First-principles data

Compound & Symmetry & Case & Method & Remark & Mean electron effective mass [m_e] \\
\hline
orthorhombic AlIn2PAs2 & Imm2 & - & DFT (r2SCAN) & - & 0.08 \\
tetragonal Ti2SnPbO6 & P4/mmm & - & mBJ & doubtful & 0.86 \\
orthorhombic ordered Ge0.5Si0.5O2 & Cmmm & 6 GPa & DFT-PBE & - & 0.34 \\
rhombohedral Ca3SbPO8 & R3m & - & DFT-PBEsol & - & 0.46 \\
monoclinic Mo4Se4TeS3 & Cm & - & GFN1-xTB (tight binding) & - & 0.92 \\
tetragonal AlScLu2O6 & I4/m & 8 GPa & DFT-PBEsol & - & 0.89 \\
SnSi4Ge5 & Cm & +0.8% uniaxial strain along [001] & GFN1-xTB (tight binding) & doubtful & 0.35 \\
orthorhombic Ta2AlScO8 & Imm2 & - & DFT-PBE & - & 0.90 \\
monoclinic Sr2CP2Cl2 & C2/m & -1% (001) biaxial strain & DFT-PBE & doubtful & 3.11 \\
Sr2PbTi3O9 & P4/mmm & +0.5% biaxial strain in the (001) plane & DFT (r2SCAN) & - & 0.66 \\
Cs2ClBr & P4mm & - & DFT (LDA) & doubtful: the result may have an error that comes from the set-up or the analysis & 0.49 \\
vacancy-ordered double perovskite PdCs2Br6 & - & - & DFT-PBE & - & 0.53 \\
ordered Hf0.5Ti0.5S3 & - & 2D sheet, both in-plane lattice constants changed by -2% & DFT-PBE & doubtful: the gap is so narrow that the bands may be inverted & 0.49 \\
monoclinic Li2CO3 & - & -2.25% (100) biaxial strain & PBE+D4 & - & 2.00 \\
orthorhombic ordered Ga0.5Al0.5N & Pmn21 & uniaxial [100] strain of -1.2% & WC & - & 0.25 \\
InAlO3 & R-3 & - & WC & - & 0.26 \\